Calculated properties

Within MS2, rhombohedral TlKBr$_{2}$ in R$\bar{3}$m is found to have an energy of formation of -1.4 eV per atom.
Within LDA, Na2TaBiO6 in R3 (remark: doubtful: it includes the strain energy of another functional's geometry) is found to have an energy of formation of -2.2 eV per atom.
Within PBEsol, hexagonal Fe$_{3}$Cr in P$\bar{6}$m2 is found to have an energy of formation of 0.1 eV per atom.
tetragonal In$_{2}$Ba$_{3}$O$_{5}$Se in P4/mmm was studied in PBEsol, where its energy of formation equals -2.2 eV per atom.
orthorhombic NaCs$_{3}$S$_{4}$ in Immm was studied in PBEsol, where its energy of formation equals -0.9 eV per atom.
Within HSE06, tetragonal NiPd$_{2}$Co$_{2}$ in I4mm (remark: doubtful: it includes the strain energy of another functional's geometry) is found to have an energy of formation of -0.1 eV per atom.
VAl2Mo2C5 in R3m was studied in PBEsol, where its energy of formation equals 0.0 eV per atom.
W2GaC in P63/mmc was studied in optB88-vdW (remark: doubtful: it includes the strain energy of another functional's geometry), where its energy of formation equals 0.1 eV per atom.
orthorhombic HfTe$_{5}$ in Cmcm was studied in SevenNet-l3i5 (machine-learned potential) (remark: doubtful: it includes the strain energy of another functional's geometry), where its energy of formation equals -0.5 eV per atom.
tetragonal SnHfO$_{4}$ in I$\bar{4}$m2 was studied in HSE06 (remark: doubtful: it includes the strain energy of another functional's geometry), where its energy of formation equals -2.7 eV per atom.
tetragonal FeLuC$_{2}$ in P4/nmm was studied in OFR2 (remark: doubtful: it includes the strain energy of another functional's geometry), where its energy of formation equals -0.3 eV per atom.
Within MACE-MPA-0 (machine-learned potential), rhombohedral CrLaH$_{6}$ in R$\bar{3}$m (remark: not the ground state) is found to have an energy of formation of -0.2 eV per atom.
Within r²SCAN+rVV10, tetragonal CrCa$_{2}$O$_{3}$Br in P4/nmm (remark: not the ground state) is found to have an energy of formation of -2.8 eV per atom.
orthorhombic Al$_{2}$NP in Pmma was studied in rev-vdW-DF2, where its energy of formation equals -0.7 eV per atom.
Within MS2, orthorhombic CdInTlGeTe$_{4}$ in I222 (remark: doubtful: it includes the strain energy of another functional's geometry) is found to have an energy of formation of -0.2 eV per atom.
Within LDA, 1T-NbSe$_{2}$ in P$\bar{3}$m1 is found to have an energy of formation of -0.9 eV per atom.
Within PBEsol, wurtzite AlSb in P63mc is found to have an energy of formation of -0.1 eV per atom. In the lab, AlSb (cubic, F-43m) shows a formation enthalpy of -50.2 kJ/mol (298 K).
Within PET-OMAD-S (machine-learned potential), orthorhombic SnZnAs$_{2}$ in Ama2 is found to have an energy of formation of -0.1 eV per atom. When SnZnAs2 (I-42d) is measured, the formation enthalpy is -58.6 kJ/mol.
Within PBEsol, Fr3HF2 in P-3m1 is found to have an energy of formation of -1.7 eV per atom.
Within r2SCAN, InAl3N3Sb in Cm is found to have an energy of formation of -0.7 eV per atom.
Within MACE-MPA-0 (machine-learned potential), trigonal CrTa$_{2}$Hf$_{3}$N$_{6}$ in P3m1 is found to have an energy of formation of -1.3 eV per atom.
CrHf2Pd in Fm-3m was studied in PBEsol, where its energy of formation equals -0.2 eV per atom.
Within MS1, hexagonal AuTi$_{4}$AsO$_{2}$ in P$\bar{6}$m2 is found to have an energy of formation of -1.5 eV per atom.
Within PBEsol, tetragonal CdSr$_{4}$S$_{5}$ in I4/mmm is found to have an energy of formation of -1.8 eV per atom.
Within RPA@r²SCAN, monoclinic H$_{2}$MgF$_{4}$ in C2/m (remark: doubtful: it includes the strain energy of another functional's geometry) is found to have an energy of formation of -2.4 eV per atom.
Y2Fe2O5 in P42/m was studied in optB88-vdW (remark: doubtful: it includes the strain energy of another functional's geometry), where its energy of formation equals -2.8 eV per atom.
Pb2CdSn3S6 in C2/m was studied in HSE06 (remark: doubtful: it includes the strain energy of another functional's geometry), where its energy of formation equals -0.4 eV per atom.
triclinic AgCu$_{3}$Ge$_{2}$S$_{4}$Se$_{2}$ in P1 was studied in PBEsol, where its energy of formation equals -0.3 eV per atom.
orthorhombic VSi$_{2}$C$_{3}$ in Cmc2$_{1}$ (Cmc21 ordering, 44% unlike pairs) was studied in optB86b-vdW (remark: doubtful: it includes the strain energy of another functional's geometry), where its energy of formation equals 0.0 eV per atom.
Sn2PtS6 in P-3m1 was studied in vdW-DF-C09 (remark: doubtful: it relaxed to a cell whose proportions differ from the given one's by over 8%), where its energy of formation equals -0.7 eV per atom.
Within LAK, rhombohedral Ag$_{3}$RhBa$_{4}$ in R$\bar{3}$m (remark: doubtful: it includes the strain energy of another functional's geometry) is found to have an energy of formation of -0.2 eV per atom.
Within LAK, trigonal Al$_{3}$Rh$_{2}$ in P$\bar{3}$m1 is found to have an energy of formation of -0.8 eV per atom.